DFT results

| crystal | case | functional | remark | result |
|---|---|---|---|---|
| zinc blende GeSi | germanium-site yttrium | DD-RSH-CAM | not converged with the cell's size; a charge may not be stable; this method missed its lab check on levels | zero-phonon energy for electron capture at a centre of charge 0 0.79 eV; Franck–Condon shift for electron capture at charge 0 0.25 eV; avg. phonon energy (e⁻ capture at q = 0) 21 meV; Huang–Rhys factor S (lower bound, electron capture, q = 0) 11.6; classical ΔE_b for nonradiative electron capture at charge 0 0.30 eV; PL peak position for radiative electron capture by the 0 charge state 0.54 eV |
| an isolated pair of neutral In and Hg atoms | lowest electronic state found, relative to the separate atoms | scalar-relativistic PBE0 | not checked against measurements | V(r = 0.9 Å) 516.1 eV; V(r = 1 Å) 330.1 eV; V(r = 1.1 Å) 215.2 eV; V(r = 1.2 Å) 142.3 eV; V(r = 1.3 Å) 93.25 eV; V(r = 1.4 Å) 61.33 eV |
| β-Si3N4(0001) with 6.0 NH2 and 6.0 NH per nm² | etch step (*N)2(*NH)Ge(NH2) + HF(g) + H2O(g) → (*N)2(*NH)GeF + H2O(g) + NH3(g) (HF replacing NH2, with H2O as the proton's relay; Ge in place of the reacting Si atom), 1.50 nm² cell | r²SCAN+rVV10 | - | slab valence band maximum (VBM) including surface states, relative to vacuum, before reaction -4.27 eV; slab LUMO energy vs. vacuum before the reaction step -0.57 eV; highest occupied energy level of the slab relative to vacuum after the reaction step and removal of any gaseous product -4.49 eV; lowest unoccupied eigenvalue of the reacted slab, referenced to the vacuum level, with no gas-phase products present -0.60 eV |
| OH⁻-mediated Si–N bond scission in the SiCN model cluster Si(NH2)3-N(CH3)2 in water | 3 further explicit waters, etchant at 1 mol/L, associative path | ωB97M-V/C-PCM//B3LYP-D4 | this method missed its lab check; in ωB97M-V/SMD it lies below a neighboring minimum, so is no barrier from that side | ΔG‡(TS2, H transfer) measured from the separated reactants at 25 °C 53.7 kJ mol⁻¹ |